Simulation summary

| Compound | Space group | Case | Method | Remark | Result |
|---|---|---|---|---|---|
| amorphous indium tin zinc oxide (In:Sn:Zn = 3:1:2 in atomic ratio) with interstitial hydrogen | - | charge state +1, H forms a hydroxyl on an O with two In neighbours (2.12, 2.21 Å), nearest other O 1.64 Å from H | DFT-r2SCAN | a learned potential made the glass; this method's wavenumbers just missed their lab check | harmonic O-H stretch wavenumber 3096 cm-1; O-H bond length 0.995 Å; Bader charge of H 0.61 e |
| V_O–S complex near the a-SiO2/a-InGaZnO4 interface, model 2 | - | a-InGaZnO4 side of interface 1, d = 0.5 Å | HISS | one site in one model; includes a wider rearrangement of the stack; not checked against measurements | binding energy (positive if bound) relative to a free S atom (charge +1 before and after) 3.36 eV; binding energy (positive if bound) relative to a free S atom (charge 0 before and after) 5.28 eV; binding energy (positive if bound) relative to a free S atom (Fermi level at the CBM of amorphous InGaZnO4) 5.28 eV |
| clean Ru(0001) | - | tris(dimethylamino)silane adsorbed on a full inhibitor layer of (dimethylamino)trimethylsilane (bound by SiMe3(NMe2) → SiC5H14N* + ½ H2; 1.9 per nm²), less one molecule per cell,, in-plane cell area 1.57 nm², pressure of the gas 10 Pa | transition-state theory on rev-vdW-DF2//r2SCAN+rVV10 | not checked against measurements; with estimated vibrations | log10 of the equilibrium fractional coverage by the intact molecule, ignoring reactions (250 °C) -4.8 |
| gallium zinc oxide (amorphous, 1 Ga per 1 Zn) | - | O atom (neighbours Ga at 1.90 Å (which has 3 O), Zn at 1.96 Å (4 O), Zn at 1.97 Å (4 O), Zn at 2.13 Å (3 O); 2.84 Å from the defect) at an O vacancy holding one H (charge 0; as H on metal; the missing O was bonded to 2 Ga and 2 Zn; nearest metals Ga at 1.6 Å, Ga at 1.7 Å, Zn at 2.1 Å, Zn at 2.4 Å and Zn at 2.9 Å) | HSE06 on r2SCAN geometries | a learned potential made the glass; this form is never the stable one in HSE06 | net s spin on the atom (in its PAW sphere) 0.012 electrons; net p spin on the atom (in its PAW sphere) 0.069 electrons |
| interstitial O in amorphous In-Ga-Zn oxide (In:Ga:Zn = 2:1:2) | - | at a site where it rests at charge 0 as a peroxide ion, with O bonded to Zn at 2.00 Å, In at 2.14 Å, and O bonded to Zn at 1.93 Å, In at 2.27 Å, Fermi level at the conduction band minimum, against ½O2 | DD-PBE0 | a learned potential made the glass; not checked against measurements, and a related check on crystals missed; a single hole may be bound too weakly; one site in one model | formation energy (charge -1) 0.35 eV |
| bare Mo(110) | - | reaction MoCl5 → MoCl5* (between the inhibitors) at a full inhibitor layer of pivalic acid (bound by tBuCOOH → C5H9O* + O* + ½ H2; 2.6 per nm²), 1.54 nm² cell | r2SCAN+rVV10 | not checked against measurements; other bonds change too | reaction energy (from the separated reactants to the adsorbed products) -2.26 eV |
| the aqueous oxidation of the Si-Si bond of SiH2(OH)-Si(SiH3)2GeH3 (a cluster model of SiGe) by peracetic acid | - | 3 further explicit waters, etchant at 1 mol/L, multistep oxidation | ωB97M-V/SMD//B3LYP-D4 | this method missed its lab check | Gibbs energy barrier at 25 °C (largest rise from the reactants or any minimum reached first) 79.4 kJ/mol; log10 of the Eyring rate per bond in s⁻¹ (25 °C, 1 mol/L of etchant) -1.1; log10 of the second-order Eyring rate constant per bond in L mol⁻¹ s⁻¹ (25 °C, dilute limit) -1.1 |
| gaseous SiMe3(NHSiMe3) | - | name: hexamethyldisilazane (HMDS) | binary-encounter-Bethe (BEB) theory on Hartree-Fock orbitals with an ωB97M-V threshold | not checked against measurements | total electron-impact ionization cross section at 70 eV 25.7 Å²; total electron-impact ionization cross section at 100 eV 24.9 Å²; total electron-impact ionization cross section at 200 eV 19.4 Å²; total electron-impact ionization cross section at 500 eV 11.2 Å²; total electron-impact ionization cross section at 1000 eV 6.77 Å² |
| amorphous mixed oxide of indium, gallium and zinc in the atomic proportions 2:1:1 | - | O atom (bonded to 1 In, 2 Ga and 1 Zn; 2.53 Å from the defect) at interstitial H (charge -1; as a hydroxyl; nearest metals Zn at 2.5 Å, Zn at 2.6 Å, In at 2.6 Å, In at 2.8 Å and Ga at 2.8 Å) | DFT-r2SCAN | such values missed their lab check; a learned potential made the glass; metals trap two of the electrons, and in HSE06 such forms are almost never as stable as charge +1; includes a lasting rearrangement of the glass; the sign means little, as η is near 1 | quadrupole coupling C_Q of ¹⁷O 3.71 MHz; field-gradient asymmetry η 0.94 |
| hydroxylated monoclinic HfO2(-111), with 2.3 terminal OH and 2.3 bridging OH per nm² | - | N atom (in C4H11HfN2; bonded to 2 C and Hf, and to Hf of the surface; N-C 1.46 to 1.48 Å, N-Hf 2.15 Å, N-surface Hf 2.27 Å) of the adsorbed product of the step O-Hf(NMe2)3* → O-Hf(NMe2)(NMeCH2)* + HNMe2 (earlier: Hf(NMe2)4 binds at O-H and loses NMe2 as HNMe2), coverage 0.76 per nm² | r2SCAN+rVV10 | the product may have lower forms | height above the adsorbate-free surface's top heavy atom 0.5 Å |
| gaseous SBr2⁻ | - | doublet, anion of: sulfur dibromide | ωB97X-D3(BJ) | - | shortest S-Br distance (center to ligand) 2.397 Å; longest S-Br distance (center to ligand) 2.409 Å; Br-S-Br angle 145 degrees |
| bare Ge(100), with buckled dimers (p(2×2)) | - | methylsilane adsorbed, 1.28 nm² cell, gas at 10 Pa | transition-state theory on optB88-vdW//r2SCAN+rVV10 | not checked against measurements | log10 of the equilibrium fractional coverage by the intact molecule, ignoring reactions (250 °C) -7.2 |
| amorphous In-Ga-Zn oxide (In:Ga:Zn = 2:3:1) | - | In atom (bonded to 6 O at 2.12 to 2.22 Å), defect-free, quenched sample 2 | r2SCAN with semicore states | such values missed their lab check, which had only other elements; a learned potential made the glass | quadrupole coupling C_Q of ¹¹⁵In 132 MHz |
| polar orthorhombic (Pca21) Hf0.5Zr0.5O2 with La on 6.25% of the cation sites and compensating vacancies on 1.56% of the O sites | - | (001) film at 0% biaxial strain, one quasi-random Hf15Zr15La2O63 cell, single domain, axis 1 the long one and 3 along the polarization as counted from fluorite | r2SCAN+rVV10 | not checked against measurements | piezoelectric constant e33 -1.53 C/m²; piezoelectric constant e31 -1.59 C/m²; piezoelectric constant e32 -1.72 C/m²; piezoelectric constant e15 -0.30 C/m²; piezoelectric constant e24 0.62 C/m² |
| cubic boron nitride | #216 | H on the N site, defect charge +2, concentration 1e20 cm⁻³, carrier-phonon scattering not included | r2SCAN + T-matrix and Boltzmann transport | this method missed its lab check on dopants that give free carriers; the defect's scattering is probably a little low | lattice thermal conductivity at 200 K 624 W/(m K); lattice thermal conductivity at 400 K 284 W/(m K); lattice thermal conductivity at 600 K 232 W/(m K) |
| Si0.5Ge0.5(001)/SiO2 heterostructure with the Si0.5Ge0.5 epitaxially strained to Si | - | Si dangling bond (backed by two Si and one Ge, a centre of the Pb family) with B in place of the Si (charge 0; 1.2 Å into the Si0.5Ge0.5 from the interface; nearest its centre are B at 0.0 Å, Si at 2.0 Å and Si at 2.0 Å) in a stack | PBEsol on HSE06 geometries | atoms' shifts narrowly missed their lab check; one small model of the interface; the alloy is an ordered stand-in | initial-state Si 2p binding-energy shift caused by the defect (one atom 3.6 Å from the defect's centre) -0.03 eV; initial-state Ge 2p binding-energy shift caused by the defect (one atom 3.7 Å from the defect's centre) 0.00 eV; initial-state Si 2p binding-energy shift caused by the defect (one atom 3.8 Å from the defect's centre) 0.03 eV; initial-state O 1s binding-energy shift caused by the defect (one atom 3.9 Å from the defect's centre) -0.07 eV; initial-state Ge 2p binding-energy shift caused by the defect (one atom 4.0 Å from the defect's centre) -0.05 eV; initial-state Si 2p binding-energy shift caused by the defect (one atom 4.0 Å from the defect's centre) 0.00 eV |